Simulation summary

## TiWO5 (titanium tungsten oxide) [Cm, no. 8], (010) surface plane, 5.7 Å film
hybrid DFT (HSE06) results
calculated VBM–CBM gap: 3.0 eV